First-principles data

| Compound | Case | Method | Defect bond length d_F-Al (shortest) [angstrom] | net μ_spin [μ_B] |
|---|---|---|---|---|
| α-Al₂O₃ | F substitutional on O, C1 geometry, q = -1 | r²SCAN | 1.737 | 0 |